Simulation summary

Au5 Hf1 (010) surface (Cmmm, no. 65), 6.0 Å thick by r2SCAN+SOC => work function 4.97 eV
Ni3Sn-type Ti3In (10-10) surface, 10.1 Å thick by hybrid DFT (HSE06) => work function 4.22 eV